Crystal	Space group	System	Functional	Remark	Vertical emission energy for radiative capture of an electron by the defect in charge state +2 [eV]	Franck-Condon photoionization energy for electron release from charge +1 [eV]	Photon energy of vertical emission on hole capture at charge +1, if radiative [eV]	Optical ionization energy (vertical) for hole detrapping from charge +2 [eV]
4H-SiC	P63mc	substitutional Pt on the Si site (Pt_Si), on the hexagonal site of Si, net spin 0 μB at charge +2 and 1 μB at charge +1	r2SCAN meta-GGA	such energies were too low in their lab check	2.02	2.53	0.08	0.59